First-principles data

SiH2 on clean TiN(100), coverage 0.86 per nm², intact by vdW-DF2 (remark: the same calculation in r2SCAN+rVV10 missed its lab check) → adsorption energy (negative if bound) -2.21 eV
clean InAs(110), reaction Mg (adatom) + In (top layer) → Mg (top layer) + In (adatom) (an adatom's exchange into the top layer), 1.57 nm² cell by transition-state theory on RPBE//r2SCAN+rVV10 (remark: not checked against measurements) → log10 of the rate constant of crossing the barrier in s⁻¹ (400 °C) 6.1, log10 of the rate constant of crossing the barrier in s⁻¹ (550 °C) 7.3, log10 of the rate constant of crossing the barrier in s⁻¹ (700 °C) 8.1